| Crystal | Space group | Case | Functional | Remark | Result |
|---|---|---|---|---|---|
| beta-Si3N4 | - | phosphorus dopant on a silicon site adjacent to an oxygen dopant on a nitrogen site, charge +1, spin 1/2, on the N site with 3 Si at a mean 1.73 Å, about Cs symmetry, nucleus: N with 1 P at 1.65 Å and 2 Si at 1.78 Å, 1.65 Å from the atom with the most spin | HSE06 | this charge is never the stable one | ¹⁴N Fermi contact hyperfine constant 7.55 MHz; nitrogen-14 anisotropic hyperfine parameter (A∥ − a)/2 7.78 MHz; ¹⁴N quadrupole coupling constant e²qQ/h -2.36 MHz; electric field gradient asymmetry parameter 0.64; net spin within the atom's Voronoi cell 0.131 electrons; s-orbital spin population in the atom's PAW sphere 0.004 electrons |
| Si2N2O | Cmc21 | O on N's site next to interstitial H, charge +1, spin 1/2, about C1 symmetry, nucleus: N with 3 Si at 1.69 to 1.75 Å, 2.53 Å from the atom with the most spin | PBEsol on HSE06 geometries | this charge is never the stable one | ¹⁴N Fermi contact hyperfine constant 7.00 MHz; nitrogen-14 anisotropic hyperfine parameter (A∥ − a)/2 2.13 MHz; ¹⁴N quadrupole coupling constant e²qQ/h -2.13 MHz; net spin within the atom's Voronoi cell 0.037 electrons |
| wurtzite AlN | - | nitrogen self-interstitial adjacent to hydrogen in an interstitial position, charge +1, spin 1/2, about C1 symmetry, nucleus: N with 4 Al at 1.85 to 1.90 Å, 2.77 Å from the atom with the most spin | HSE06 | - | ¹⁴N Fermi contact hyperfine constant 3.87 MHz; nitrogen-14 anisotropic hyperfine parameter (A∥ − a)/2 1.38 MHz; ¹⁴N quadrupole coupling constant e²qQ/h -0.45 MHz; electric field gradient asymmetry parameter 0.42; net spin within the atom's Voronoi cell 0.023 electrons; s-orbital spin population in the atom's PAW sphere 0.002 electrons |
| wurtzite GaN | - | vacant nitrogen site adjacent to an iron dopant on a gallium site, charge +3, spin 5/2, about C3v symmetry, nucleus: N with 1 Fe at 1.90 Å and 3 Ga at 1.94 to 2.00 Å, 1.9 Å from the atom with the most spin, mean of 3 alike | DD-PBE0 on HSE06 geometries | - | ¹⁴N Fermi contact hyperfine constant 3.54 MHz; nitrogen-14 anisotropic hyperfine parameter (A∥ − a)/2 0.71 MHz; ¹⁴N quadrupole coupling constant e²qQ/h -0.81 MHz; net spin within the atom's Voronoi cell 0.205 electrons |